DFT results

Calculations on the band of the skeletal bend at C bonded to three C and Ru (2 modes per cell) at the reacting site after the step O-H* + Ru(EtCp)(dmpd) → O-Ru(EtCp)* + Hdmpd (dmpd = 2,4-dimethylpentadienyl) on hydroxylated monoclinic HfO2(-111), with 2.3 terminal OH and 2.3 bridging OH per nm² (1.3 nm² cell) with rev-vdW-DF2 (remark: not checked against measurements; the product may have lower forms) yield an IR intensity per cell with the field normal to the surface of 1.7 km/mol.
Calculations on wurtzite GaN co-doped with Zn (37.5% of cation sites) and Mo (12.5% of cation sites) (no applied stress, one quasirandom Ga<sub>24</sub>Zn<sub>18</sub>Mo<sub>6</sub>N<sub>48</sub> supercell, lowest-energy route found for polarity inversion of 48 f.u., path unconstrained) with r2SCAN+rVV10 (remark: not checked against measurements; a structure wasn't relaxed in its final electronic state; a structure has almost no gap, so the k-mesh may be too coarse; sensitive to the k-mesh or electronic state) yield a polarization reversal barrier of 81.9 meV per formula unit.
With HSE06 hybrid DFT, we obtain for a Ni substitutional on Al (Ni<sub>Al</sub>) in wurtzite AlN (space group #186) (charge -2, spin 1/2, about Cs symmetry, nucleus: N with 3 Al at 1.81 to 1.83 Å and 1 Ni at 2.07 Å, 2.07 Å from the atom with the most spin, mean of 2 alike) a smallest-magnitude principal value of the ¹⁴N hyperfine tensor of 0.83 MHz, a ¹⁴N HFC principal value A<sub>ii</sub> (second largest in magnitude) of 1.76 MHz, a largest-magnitude principal value of the ¹⁴N hyperfine tensor of 4.35 MHz and a core spin-polarisation contribution to the ¹⁴N Fermi contact term of -0.52 MHz.
Calculations on the first transition state in the aqueous cleavage of the Si-O bond of Si(OSiH3)F2-OSiH3 (a cluster model of SiO2) by HF2⁻ (2 further explicit waters, etchant at 1 mol/L, associative path; at this point: Si-F forms) with ωB97M-V/SMD//B3LYP-D4 yield a WBI(Si–O_leaving) of 0.75, an IAO atomic charge at the Si centre of 2.02 e, a q<sub>IAO</sub>(leaving O) of -1.02 e and a bond order (Wiberg) of the nascent Si–F bond of 0.18.
Calculations on the reaction Ni(tmeda)Cl* + Al(CH3)3Cl* → Ni(tmeda)(CH3)Cl* + Al(CH3)2Cl* on Al-terminated Ni2Al3(10-11) (tmeda: tetramethylethylenediamine) with RPBE//rev-vdW-DF2 yield an activation energy relative to the separately adsorbed reactants of 1.49 eV.
With r2SCAN meta-GGA, we obtain for an O atom (bonded to 4 Zn; to 3 Zn without the defect; 2.50 Å from the defect) at an O vacancy holding two H (charge 0; as two H on metals; the missing O was bonded to 1 Ga and 2 Zn; nearest metals Ga at 1.8 Å, Zn at 2.0 Å, Zn at 2.1 Å, Zn at 2.8 Å and Zn at 3.7 Å) in amorphous Ga-Zn oxide (Ga:Zn = 1:1) (remark: such values missed their lab check; a learned potential made the glass) a ¹⁷O quadrupolar coupling constant C_Q of 0.98 MHz and a η<sub>Q</sub> of 0.66.
Calculations on Cl-covered ZrN(100) at a coverage of 7.2 Cl atoms/nm², starting from the clean surface (0.84 nm^2 surface supercell) with r2SCAN+rVV10 (remark: from a provisional projection) yield a pre-modification mean ICOHP of the back bonds to N that survive, at surface Zr that becomes bonded to 1 added Cl of -3.68 eV and an ICOHP_avg,after of retained Zr–N back bonds for surface Zr coordinated by 1 added Cl of -3.32 eV.
With r2SCAN meta-GGA, we obtain for an O atom (bonded to 3 In and 1 Zn; 2.66 Å from the defect) at an O vacancy holding one H (charge +1; as H on metal; the missing O was bonded to 3 In; nearest metals In at 2.1 Å, In at 2.2 Å, In at 2.5 Å, Zn at 3.1 Å and Zn at 3.1 Å) in a-InZnO (In:Zn = 2:1) (remark: not checked against measurements; a learned potential made the glass; without the cell's charged background, about 0.2 eV higher per unit of positive charge; with the core hole its sign may differ) an initial-state O 1s core-level binding energy shift relative to the O average in the defect-free film of 0.80 eV and an initial-state contribution to the O 1s binding energy shift, referenced to the same atom with no defect present of 0.19 eV.
Calculations on one impact of a neutral 25 eV Ar atom on reconstructed amorphous Al<sub>2</sub>O<sub>3</sub> with F (perpendicular incidence, impact site 0.1 Å from the centre of the largest hollow among the top atoms, path missing Al (1.4 Å below the top) by 0.39 Å and O (0.9 Å below the top) by 1.55 Å, slab temperature 0 K, depth origin at the host's highest atom, increasing downward) with r2SCAN molecular dynamics (remark: one trajectory, not a mean; a learned potential made the glass) yield an E<sub>kin</sub>,slab(t = 1.2 fs) of 0.00 eV, an E<sub>kin</sub>,slab(t = 7.1 fs) of 0.00 eV, an E<sub>kin</sub>,slab(t = 13 fs) of 0.01 eV, an E<sub>kin</sub>,slab(t = 19 fs) of 0.15 eV, an E<sub>kin</sub>,slab(t = 25.2 fs) of 3.62 eV and an E<sub>kin</sub>,slab(t = 28.2 fs) of 9.08 eV.
Calculations on a Cu substitutional on Hf (Cu<sub>Hf</sub>) in zircon-type HfSiO<sub>4</sub> (M<sub>tot</sub> = 3 μ_B at q = 0, M<sub>tot</sub> = 2 μ_B at q = -1) with HSE06 hybrid DFT (remark: the same atoms are lower as another defect; the spin is unsure; such energies were too low in their lab check) yield an E<sub>em</sub>^vert (e⁻ capture, initial q = 0) of 5.07 eV, a vertical electron photoionization energy of the defect in charge state -1 of 7.15 eV, a vertical emission energy for radiative capture of a hole by the defect in charge state -1 of 0.09 eV and a vertical optical transition energy for hole ionization at q = 0 of 2.18 eV.
Calculations on a Ga atom (neighbours O at 1.83, 1.84 and 1.87 Å; H at 1.62 Å; nearest metal Ga at 3.00 Å; 1.44 Å from the defect) at an O vacancy holding one H (charge -1; as H on metal; the missing O was bonded to 1 In and 3 Ga; nearest metals Ga at 1.4 Å, Ga at 2.0 Å, Ga at 2.3 Å, In at 3.1 Å and Ga at 3.3 Å) in a-InGaO (In:Ga = 1:2) with r2SCAN ΔSCF (remark: not checked against measurements; a learned potential made the glass; metals trap two of the electrons, and in HSE06 such forms are almost never as stable as charge +1; without the cell's charged background, about 0.2 eV higher per unit of positive charge) yield a ΔE<sub>B</sub>(Ga 2p) with respect to the pristine-film Ga average of 0.06 eV.
Calculations on the Hf–O complex (Hf<sub>Y</sub>–O<sub>i</sub>) in cubic Y<sub>2</sub>O<sub>3</sub> (space group #206) (charge -1, on the Y site with 6 O at 2.25 to 2.33 Å, atom: Y with 7 O at 2.24 to 2.46 Å, 2.3 Å from the defect) with PBEsol ΔSCF on r2SCAN geometries (remark: such values missed their lab check, which had only other elements) yield an yttrium 3d core-electron binding energy minus its value at the same site in the defect-free lattice of -0.31 eV and an Y 3d XPS chemical shift vs. the mean of all yttrium sites in the defect-free crystal of -0.34 eV.
With r2SCAN meta-GGA, we obtain for a Si dangling bond (backed by two C and one N) with added SH near the interface of nitrided SiO2 on 4H-SiC(11-20) (0.7 Å into the 4H-SiC from interface 1) (remark: one site in one model; the site was built around H, so may be tight; a lower structure may be missing; its depth differs with its charge; not checked against measurements) an energy released on binding a free SH radical (positive if bound), charge 0 throughout of 3.39 eV, a binding energy (positive if bound) relative to a free SH radical (Fermi level at the VBM of 4H-SiC) of 2.48 eV, a binding energy (positive if bound) relative to a free SH radical (Fermi level at mid-gap of 4H-SiC) of 3.39 eV and a binding energy (positive if bound) relative to a free SH radical (Fermi level at the CBM of 4H-SiC) of 3.15 eV.
Calculations on RuF adsorbed on Ru/Si-terminated CsCl-type RuSi(110) precovered with 4.1 F per nm² (0.97 nm² cell) with rev-vdW-DF2 yield a shortest Ru–Si bond length between adsorbate and surface of 2.30 Å, a shortest Ru-Ru bond length at the adsorbate/surface interface of 2.39 Å and a Ru–F bond length in the adsorbate of 1.86 Å.
Calculations on the recoil ejection of Zn from the surface of restructured form of amorphous InGaZnO<sub>4</sub> with OH, subsequently with OH swapped for Br at 3.4/nm² (0 K, 1.16 nm² cell, one trajectory: Zn kicked outward along the normal with 13.34 eV, 3 Zn-O and 1 Zn-Br bonds to the surface, 1.80 Å below the topmost atom) with r2SCAN molecular dynamics (remark: a learned potential made the glass) yield an outward normal displacement of Zn at t = 8.54 fs of 0.53 Å, an outward normal displacement of Zn at t = 17.52 fs of 1.06 Å, an outward normal displacement of Zn at t = 26.52 fs of 1.54 Å, an outward normal displacement of Zn at t = 37.02 fs of 2.06 Å, an outward normal displacement of Zn at t = 47.52 fs of 2.54 Å and an outward normal displacement of Zn at t = 59.52 fs of 3.05 Å.
Calculations on H<sub>2</sub>O(ads) → OH(ads) + H(ads) on Rh(111) at a PF<sub>3</sub> precoverage of 3.0 nm⁻² (cell cross-section 1.01 nm^2) with rev-vdW-DF2 yield an O–H distance in the transition state, breaking bond of 1.53 Å, a TS imaginary mode frequency with a frozen slab (absolute value) of 912 cm^-1, a Bader charge on the adsorbate in the transition state (net) of -0.27 e and a zero-point energy correction to the forward activation energy of -0.22 eV.
Calculations on the aqueous conversion of [Pb(C3H3O4)(H2O)3]⁺ (roughly square pyramidal, singlet, ligand bound by 2 carboxyl O, protonated at carboxyl O) to [Pb(C3H3O4)(H2O)5]⁺ (capped trigonal prismatic, singlet, ligand bound by 2 carboxyl O, protonated at carboxyl O) (balanced by liquid water; ligand, in any protonation state: malonate) with ωB97M-V/SMD//B3LYP-D4 with no outer waters (remark: not checked against measurements) yield a change in standard Gibbs free energy at 25 °C of 13.2 kJ/mol.
Calculations on monoclinic (P21/c) ZrO2 with N on 3.12% of the anion sites and H on 3.12% of the anion sites (stress-free, Zr32O60N2H2 cell) with r2SCAN+rVV10 (remark: not checked against measurements) yield a total energy difference with respect to the polar Pca2_1 polymorph of -45.6 meV per formula unit.
With HSE06 hybrid DFT, we obtain for a Ru interstitial (Ru<sub>i</sub>) in MgAl<sub>2</sub>O<sub>4</sub> spinel (remark: a lower state may be missing; the guest may have taken a host atom's site; less sure for a partly filled d or f shell; the host's gap may be too narrow; this method missed its lab check) a transition level ε(4+/3+) measured from the VBM of 1.33 eV and a transition level ε(4+/3+) measured down from the CBM of 5.85 eV.
Calculations on SiCl4 adsorbed on Si-terminated NbSi2(10-12) precovered with 3.3 N(CH3)2 per nm² (1.53 nm² cell) with RPBE//rev-vdW-DF2 (remark: the same calculation in rev-vdW-DF2 missed its lab check on clean surfaces; the search may have missed a lower arrangement of the layer) yield a surface binding energy of the adsorbate, E<sub>b</sub> (negative if bound) of 0.31 eV and a shift in adsorption energy vs. the clean surface (positive if weaker) of 0.09 eV.
With GGA-PBEsol, we obtain for the band of the C-C stretch of CH bonded to two C (the 2nd highest in wavenumber of 4 such; 2 modes per cell) at the reacting site after the step RuCp2 → Ru(C5H5)* + C5H5* on clean Al(111) surface (supercell cross-section 1.1 nm²) (remark: not checked against measurements; the product may have lower forms) an IR intensity per cell with the field normal to the surface of 0.1 km/mol.
With HSE06-D3(BJ)//r2SCAN+rVV10, we obtain for the etch step (*NH)(*O)SiF2 + HF(g) → (*NH)SiF3 + *OH (HF breaking the Si-O back bond, with a neighbouring group of the surface as the proton's relay; once the site has reacted with 1 HF) on non-crystalline Si<sub>2</sub>N<sub>2</sub>O with functional groups at areal densities of 1.7 nm⁻² (NH<sub>2</sub>), 3.4 nm⁻² (OH) and 3.4 nm⁻² (NH) (at the Si whose 1.62 Å bond ruptures, initially bound to F at 1.58 and 1.60 Å, O at 1.62 Å and N at 1.68 Å, lateral cell area 1.18 nm²) (remark: r2SCAN+rVV10 missed its lab check on barriers; a higher saddle may lie on the way; its edge-sharing tetrahedra may be unusually reactive; one patch of a glass that a learned potential made; one site of one small amorphous model; the surface is metastable, as it has a lower form) an intrinsic activation barrier (referenced to the adsorbed reactants) of 1.18 eV, an E<sub>TS</sub> (relative to separated reactants) of 0.22 eV and a reverse activation barrier measured from an intermediate state of 0.89 eV.
With LAK on r2SCAN geometries, we obtain for a Zn atom (bonded to 3 O; 3.53 Å from the defect) at an O vacancy holding one H (charge +1; as H on metal; the missing O was bonded to 1 Ga and 3 Zn; nearest metals Ga at 1.8 Å, Zn at 2.0 Å, Zn at 2.5 Å, Zn at 2.7 Å and Ga at 3.2 Å) in a-GaZnO (Ga:Zn = 1:5) (remark: such values missed their lab check; a learned potential made the glass) a C_Q(⁶⁷Zn) of 59.3 MHz.
With r2SCAN on HSE06 geometries, we obtain for the Al–C complex (Al<sub>Zr</sub>–C<sub>O</sub>) in monoclinic ZrO<sub>2</sub> (charge 0, spin 1/2, on the O site with 3 Zr at a mean 2.09 Å, about C1 symmetry, nucleus: Zr with 7 O at 2.06 to 2.29 Å and 1 C at 2.78 Å, 2.78 Å from the atom with the most spin) (remark: this charge is never the stable one; the isotropic part is numerically unsure by about 3 MHz; the isotropic part lacks core polarization; in a test radical the isotropic part was over 25% off the all-electron value) an a<sub>iso</sub>(⁹¹Zr) of 12.6 MHz.
With HSE06 on r2SCAN geometries, we obtain for a Ga atom (bonded to 5 O; 3.02 Å from the defect) at interstitial H (charge -1; as H on metal; nearest metals Ga at 1.7 Å, In at 1.9 Å, Ga at 2.8 Å, Ga at 3.0 Å and Ga at 3.0 Å) in amorphous phase of In-Ga-Zn-O with 2:3:1 cation stoichiometry (remark: such values missed their lab check; a learned potential made the glass; usually not the lowest form at this charge) a ⁷¹Ga quadrupole coupling C_Q (eQV_zz/h) of -17.2 MHz.
Calculations on the band of the rock of CH3 bonded to Si (mixed with the antisymmetric Si-C stretch of CH3 bonded to Si; the 3rd highest in wavenumber of 3 such; one mode per cell) at the reacting site after the step N-H* + SiMe3Cl → N-SiMe2Cl* + CH4 on β-Si<sub>3</sub>N<sub>4</sub>(0001) functionalized with NH<sub>2</sub> at 6.0/nm² and NH at 6.0/nm² (supercell cross-section 1.5 nm²) with r2SCAN+rVV10 (remark: not checked against measurements; the product may have lower forms) yield an IR intensity per cell with the field normal to the surface of 0.1 km/mol.
Calculations on MoF<sub>5</sub>* → MoF<sub>4</sub>* + F* on the Si-terminated tetragonal MoSi<sub>2</sub>(112) surface with 6.5 CH<sub>3</sub>/nm² preadsorbed (cell cross-section 1.24 nm^2) with harmonic transition-state theory on rev-vdW-DF2 (remark: this method missed its lab check on clean surfaces' barriers; the layer has a lower arrangement that the search missed; the saddle has no imaginary mode on a rigid slab; the surface itself rearranges; the layer rearranges into a higher form than its reference, and a lower one may exist; may include a further rebuilding of the surface; may be too fast, as any rise to the separated fragments isn't counted) yield a log10 of the unblocked reaction probability per gas-surface encounter at 300 °C (no blocking by the layer) of -1.3.
With rev-vdW-DF2, we obtain for the bond-breaking step that turns adsorbed CH<sub>3</sub>CHC into adsorbed CH<sub>2</sub>CHC plus hydrogen adatom on Si/Ti-terminated Ti<sub>5</sub>Si<sub>3</sub>(0001) (remark: the program warned about an electronic state; the barrier may be too low, as DFT didn't follow the whole path) a C–H distance in the transition state, breaking bond of 1.78 Å, a TS imaginary mode frequency with a frozen slab (absolute value) of 413 cm^-1, a Bader charge on the adsorbate in the transition state (net) of -1.61 e and a zero-point energy correction to the forward activation energy of -0.16 eV.
With r2SCAN meta-GGA, we obtain for a Zn atom (bonded to 4 O; 3.87 Å from the defect) at interstitial H (charge -1; as a hydroxyl; nearest metals Ga at 2.4 Å, Zn at 2.7 Å, Ga at 2.8 Å, Ga at 3.0 Å and Ga at 3.0 Å) in amorphous Ga-Zn oxide (Ga:Zn = 2:1) (remark: not checked against measurements; a learned potential made the glass; metals trap two of the electrons; without the cell's charged background, about 0.2 eV higher per unit of positive charge; with the core hole its sign may differ) an initial-state Zn 1s core-level binding energy shift relative to the Zn average in the defect-free film of 0.17 eV and an initial-state contribution to the Zn 1s binding energy shift, referenced to the same atom with no defect present of -0.06 eV.
Calculations on layered hexagonal (held flat) Al0.67Sc0.33N with P on 4.17% of the anion sites (stress-free, one quasi-random Al32Sc16P2N46 cell) with GGA-PBEsol (remark: not checked against measurements) yield an E − E<sub>wz</sub> of 108.8 meV per formula unit.
With r2SCAN with HSE06 band edges, we obtain for a Fe interstitial (Fe<sub>i</sub>) in ordered Ga<sub>0.75</sub>Al<sub>0.25</sub>P (space group #215) (atomically ordered alloy) (remark: a lower state may be missing) a ZPL (h⁺ capture at q = 0) of 1.43 eV, a relaxation energy E<sub>rel</sub> (hole capture, initial charge 0) of 0.30 eV and a full width at half maximum of the emission band at 300 K for hole capture at charge 0 of 0.30 eV.
Calculations on dicobalt hexacarbonyl tert-butylacetylene adsorbed on Si0.5Ge0.5(100), with OH on each dimer's Si and H on its Ge, on alternate sides of the row (adsorbed without dissociation, 0.41/nm²) with r2SCAN+rVV10 (remark: one random arrangement of the alloy) yield a shortest donor-H-to-acceptor distance in O-H···O hydrogen bonds from the surface of 2.14 Å and a largest Δr(Co–C) upon adsorption of 0.013 Å.